First-principles data

Cu9Ga13S24 (P-4, tetragonal)
functional: HSE06+D3
calculated bandgap: 1.78 eV

B2KO6Ta (Pmc21, orthorhombic)
functional: GGA-PBEsol
remark: without LO-TO splitting
highest Γ-point phonon frequency: 1504 cm^-1

MgCu (Pm-3m), no spin
functional: r²SCAN
calculated bandgap: 0.00 eV

CaCsO4Ta (R-3, rhombohedral)
functional: r²SCAN
cell volume per atom: 21.3 Å³/atom

MgIn2Te3I2 (P3m1)
functional: r2SCAN+rVV10, averaged at 300 K
⟨mh*⟩: 0.61 m₀

Na2TiO3 (C2/c)
functional: r²SCAN
volumetric mass density: 2.96 g/cc
energy above the convex hull of competing phases: -19 meV per atom
cohesive energy (E_coh): 5.22 eV/atom
experiment: Na2TiO3 (phase not stated): density 3.19 g/cm³

NO2PrTi (P212121, orthorhombic)
functional: r2SCAN, of the electrons alone, at long wavelengths
Δn: 0.332
index of refraction (n): 2.696

LiOsPt2 (P-6m2, hexagonal)
functional: GGA-PBEsol
intrinsic (phonon-limited) resistivity along the easy transport direction at 300 K: 7.30 uOhm cm
electrical resistivity anisotropy ratio (max/min): 8.11
ρph(77 K) from Ziman's resistivity formula: 1.83 uOhm cm
temperature coefficient of the phonon-limited resistivity at 300 K: 0.35 % per K
electron momentum relaxation time at 300 K (Drude model): 11.3 fs
unscreened plasma energy ħω_p calculated with the PBEsol functional: 6.49 eV

CaNi2Pt3 (P6/mmm, hexagonal)
functional: r²SCAN
maximum atomic magnetic moment μ_max: 0.50 μ_B
μ_0M_s: 0.00 T
magnitude of the spin polarisation of the Fermi-level density of states: 0.0 %
ferromagnetic stabilization energy relative to the lowest competing magnetic order: -13 meV per magnetic atom

AsNa8Pd3 (R3m, rhombohedral)
functional: r2SCAN, for the best-conducting or the mean polarisation
energy of the first plasmon for the polarisation of highest conductivity or averaged over polarisations: 6.90 eV

fergusonite NbO4Sm
functional: r2SCAN, at 300 K with vibrations
V(300 K) from r2SCAN with phonon contributions: 13.12 Å³/atom

Lu2Pd3Sr (P4/mmm, tetragonal)
functional: r²SCAN
formation enthalpy: -0.83 eV/atom